| crystal | symmetry | method | result |
|---|---|---|---|
| Zr-Fe-Pt compound ZrFePt2 | I4/mmm, no. 139 | r²SCAN | product of resistivity and electron mean free path along the least favourable axis 13.8 ×10⁻¹⁶ Ω m²; spin polarization P of the electric current -13 % |
| La-Y-Pd-Ga compound LaYPd4Ga2 | Pmc2_1, no. 26 | r²SCAN | product of resistivity and electron mean free path along the least favourable axis 36.4 ×10⁻¹⁶ Ω m² |